Computed values

According to the study of doping limits (r²SCAN+rVV10, against HSE06's band edges), Ge3 Li6 S8 Te2 Zn1 (space group C2) has a p-type pinning level E_pin − E_VBM of 1.06 eV, an n-type doping limit below the CBM of 1.07 eV and a lower of the n-type and p-type doping limits of 1.06 eV. At the the study of doping limits (r²SCAN, against HSE06's band edges) level, P2 Se4 Si2 Zn3 (space group I-42d) shows a p-type pinning level E_pin − E_VBM of 0.52 eV, an n-type doping limit below the CBM of 0.77 eV and a lower of the n-type and p-type doping limits of 0.52 eV. According to the study of doping limits (r²SCAN+rVV10, against HSE06's band edges), silicon(IV) sulfide (space group P42/nmc) has a p-type pinning level E_pin − E_VBM of -1.10 eV, an n-type doping limit below the CBM of -0.75 eV and a larger of the doping-limit offsets EC − E_lim(n) and E_lim(p) − EV of -0.75 eV. According to the study of doping limits (r²SCAN+rVV10, against HSE06's band edges), Hg2CdZnTe4 (space group R3m) has a p-type pinning level E_pin − E_VBM of -0.44 eV. According to the study of doping limits (r²SCAN, against HSE06's band edges), the lithium silver scandium sulfide Li2AgSc3S6 (space group P31m) has a p-type pinning level E_pin − E_VBM of 0.42 eV, an n-type doping limit below the CBM of 1.33 eV and a lower of the n-type and p-type doping limits of 0.42 eV. According to the study of doping limits (r²SCAN+rVV10, against HSE06's band edges), K1 La1 Se1 Te1 (space group R3m) has a p-type pinning level E_pin − E_VBM of 0.41 eV, an n-type doping limit below the CBM of -0.26 eV and a larger of the doping-limit offsets EC − E_lim(n) and E_lim(p) − EV of 0.41 eV. At the the study of doping limits (r²SCAN, against HSE06's band edges) level, C3 In2 N6 (space group P6322) shows a p-type pinning level E_pin − E_VBM of 1.34 eV and an n-type doping limit below the CBM of -0.34 eV. According to the study of doping limits (r²SCAN, against HSE06's band edges), Mg2AuO2Cl (space group R-3m) has a p-type pinning level E_pin − E_VBM of -0.96 eV and an n-type doping limit below the CBM of 1.75 eV. According to the study of doping limits (r²SCAN, against HSE06's band edges), CaZrN2 (space group R-3m) has a p-type pinning level E_pin − E_VBM of 0.55 eV and an n-type doping limit below the CBM of -1.07 eV. According to the study of doping limits (r²SCAN, against HSE06's band edges), HfSn3O8 (space group Cmmm) has a p-type pinning level E_pin − E_VBM of 0.64 eV and an n-type doping limit below the CBM of -1.10 eV. At the the study of doping limits (r²SCAN+rVV10, against HSE06's band edges) level, monoclinic LaBiOS2 shows a p-type pinning level E_pin − E_VBM of 0.64 eV and an n-type doping limit below the CBM of -0.50 eV. At the the study of doping limits (r²SCAN+rVV10, against HSE06's band edges) level, Cl2 Hf1 Se2 (space group C2/m) shows a p-type pinning level E_pin − E_VBM of -0.67 eV and an n-type doping limit below the CBM of -0.02 eV. According to the study of doping limits (r²SCAN, against HSE06's band edges), the magnesium copper cadmium phosphide Mg7Cu8CdP8 (space group Pm) has a p-type pinning level E_pin − E_VBM of -0.61 eV. According to the study of doping limits (r²SCAN+rVV10, against HSE06's band edges), the rubidium dysprosium sulfide RbDyS2 (space group R-3m) has a p-type pinning level E_pin − E_VBM of -0.16 eV and an n-type doping limit below the CBM of -0.93 eV. According to the study of doping limits (r²SCAN, against HSE06's band edges), barium zinc oxide (space group P3121) has a p-type pinning level E_pin − E_VBM of 0.46 eV. At the the study of doping limits (r²SCAN+rVV10, against HSE06's band edges) level, indium(II) selenide (space group R-3m) shows a p-type pinning level E_pin − E_VBM of -0.33 eV and an n-type doping limit below the CBM of -0.74 eV.